Calculations on the reaction O-H* + Sn(NMe2)4 → O-Sn(NMe2)3* + HNMe2 (first ligand exchange) on α-cristobalite SiO₂(101) surface with a single-silanol density of 4.9 nm⁻² (1.63 nm² cell) with ωB97M-V//r2SCAN+rVV10 (remark: not checked against measurements) yield an adsorption energy prior to reaction, negative for binding of -1.31 eV, a reaction energy with both reactants and products at infinite separation of -1.40 eV, a reaction energy from separated reactants to adsorbed products, before desorption of -2.05 eV and a desorption energy of the gas-phase product of 0.65 eV.
With HSE06-D3(BJ)//r2SCAN+rVV10, we obtain for the reaction AsH3(g) → AsH2* + H* (dissociative adsorption) at the two atoms of one dimer (bare Si and bare Si) on adsorbate-free Si(001)-(2×1) strained biaxially by −1.5% in the surface plane (2.29 nm² cell) (remark: not checked against measurements) an adsorption energy prior to reaction, negative for binding of -1.23 eV and an E_rxn (product vs. separated reactants) of -2.58 eV.